Simulation summary

| Compound | Space group | System | Theory | Volume per atom [Å^3/atom] |
|---|---|---|---|---|
| orthorhombic PtIr5W6 | Pmm2 | under 5 GPa | PET-OMat-S (machine-learned potential) | 15.0 |